r2SCAN + T-matrix and Boltzmann transport run on alpha-gallium nitride, phosphorus incorporated on the gallium sublattice, charge +2, defect conc. 1E20 cm-3, w/o free-carrier scattering (remark: this method missed its lab check on dopants that give free carriers; the defect's scattering is probably a little low) finished: mean inverse phonon lifetime at 1 THz from defect-induced force-constant changes alone = 0.010 ns⁻¹, mean inverse phonon lifetime at 1.5 THz from defect-induced force-constant changes alone = 0.060 ns⁻¹, mean inverse phonon lifetime at 2 THz from defect-induced force-constant changes alone = 0.23 ns⁻¹, mean inverse phonon lifetime at 3 THz from defect-induced force-constant changes alone = 1.9 ns⁻¹, mean inverse phonon lifetime at 4 THz from defect-induced force-constant changes alone = 13 ns⁻¹, mean inverse phonon lifetime at 6 THz from defect-induced force-constant changes alone = 61 ns⁻¹
rev-vdW-DF2//r2SCAN+rVV10 run on hydroxylated α-Al2O3(0001) surface (15.3 bridging OH nm⁻²), reaction O-H* + (O)2AlMe* → (O)3Al* + CH4 (later ligand exchange; following O-H* + AlMe3 → O-AlMe2* + CH4 and then O-H* + O-AlMe2* → (O)2AlMe* + CH4; the grafted Al is bonded to one Al, two O and one OH of the surface), 1.37 nm² supercell (remark: r2SCAN+rVV10 missed its lab check on barriers) finished: reaction barrier = 1.99 eV